CoPd2ZrO6 [Imma, no. 74] | r2SCAN+U | largest local moment: 2.58 μB | magnetization: 0.00 T | energy by which FM order is favored over the best competing order: -6 meV per magnetic atom